{"formula": "monoclinic HfO2", "sg": "P21/c", "case": "Sn on Hf's site next to Y on Hf's site, in its lowest form at each charge", "xc": "HSE", "remark": "the supercell may bias an open shell's anisotropy; not checked against measurements", "rate of change of formation energy with (001) in-plane biaxial tensile strain at charge 0 [meV/%]": -90, "strain derivative of the defect formation energy under uniaxial tension along [100], charge state 0 [meV/%]": -25}
{"formula": "beta-gallia", "case": "(Ti_Ga + V_Ga) complex, most stable geometry for each charge state", "xc": "DD-r2SCAN", "remark": "the supercell may bias an open shell's anisotropy; not checked against measurements", "rate of change of formation energy with (001) in-plane biaxial tensile strain at charge 0 [meV/%]": 158, "strain derivative of the defect formation energy under uniaxial tension along [100], charge state 0 [meV/%]": 7}
{"formula": "alpha-quartz SiO2", "sg": "P3221", "case": "C on O's site next to Mg on Si's site, in its lowest form at each charge", "xc": "HSE", "remark": "the supercell may bias an open shell's anisotropy; depends on the cell's size; not checked against measurements", "linear strain dependence of the formation energy under in-plane biaxial tension on (001), defect charge -1, Fermi level pinned at the valence band edge [meV/%]": 86, "strain derivative of the defect formation energy for uniaxial stress along [100] (tensile strain positive), charge state -1, EF at the VBM, minimum over defect orientations [meV/%]": -66, "max ∂E_form/∂ε for [100] uniaxial stress, tension positive, maximum taken over orientations, charge state q = -1, εF = VBM [meV/%]": 139}
{"formula": "α-aluminium oxide", "sg": "R-3c", "case": "(C_O + Zn_Al) complex, most stable geometry for each charge state", "xc": "DD-r2SCAN", "remark": "the supercell may bias an open shell's anisotropy; not checked against measurements", "linear strain dependence of the formation energy under in-plane biaxial tension on (001), defect charge -1, Fermi level pinned at the valence band edge [meV/%]": -353, "strain derivative of the defect formation energy for uniaxial stress along [100] (tensile strain positive), charge state -1, EF at the VBM, minimum over defect orientations [meV/%]": -166, "max ∂E_form/∂ε for [100] uniaxial stress, tension positive, maximum taken over orientations, charge state q = -1, εF = VBM [meV/%]": -93}